First-principles data

Crystal; System; Functional; Remark; Trap energy E_T − E_V for the +1/0 transition, with respect to the a-Si₃N₄ valence band [eV]
N dangling bond (back-bonded to two Si) near the SiO₂/Si₃N₄ interface; distance from interface 2 into the amorphous Si₃N₄: 3.7 Å; HISS; "one site in one model; a metastable level in HSE06; the glass itself may hold the carrier; the defect moves or rebonds away from this site; the same calculation in HSE06 missed its lab check"; 0.78